Computed values

compound, case, method, remark, quadrupole coupling C_Q of ⁷¹Ga [MHz], field-gradient asymmetry η
amorphous InGaZnO4 (cooled at 270 K/ps), "Ga atom (bonded to 5 O; to 4 O without the defect; 3.29 Å from the defect) at an O vacancy (charge +2; the missing O was bonded to 2 In, 1 Ga and 1 Zn; nearest metals In at 2.3 Å, Zn at 2.5 Å, In at 3.0 Å, Ga at 3.3 Å and Ga at 3.4 Å)", r2SCAN, such values missed their lab check; a learned potential made the glass; includes a lasting rearrangement of the glass, -4.3, 0.68